First-principles data

| formula | space group | method | result |
|---|---|---|---|
| Al4CuY3 | Pmmn | r2SCAN | minimum copper–aluminum bond distance d_min 2.51 angstrom; minimum yttrium–copper bond distance d_min 2.75 angstrom |
| K2CsSbS4 | I-42m | r2SCAN+rVV10 | minimum antimony–sulfur bond distance d_min 2.34 angstrom; minimum potassium–sulfur bond distance d_min 3.07 angstrom; minimum cesium–sulfur bond distance d_min 3.65 angstrom |
| Ga3Rh4La2 | Cmce | r2SCAN | minimum rhodium–gallium bond distance d_min 2.53 angstrom; minimum lanthanum–rhodium bond distance d_min 2.85 angstrom |
| HfZrRuRh | F-43m | r2SCAN | minimum hafnium–rhodium bond distance d_min 2.82 angstrom; minimum hafnium–ruthenium bond distance d_min 2.82 angstrom; minimum zirconium–ruthenium bond distance d_min 2.82 angstrom |